Simulation summary

## the coincidence interface of Cu(111) with N-terminated WC-type TaN(0001), matched at 4:3 surface cells, rotated by 30°, TaN strained by -0.6% and -0.6%
r2SCAN results
remark: an idealized interface
minimum interfacial Cu-N distance: 1.88 Å
minimum interfacial Cu-Ta distance: 2.92 Å